Computed values

compound; symmetry; system; method; remark; density of states within about 0.2 eV of the Fermi energy [states/eV per atom]
tetragonal chromium monoboride (110) surface; I41/amd, No. 141; 5.1 Å film; revPBE; doubtful; 0.776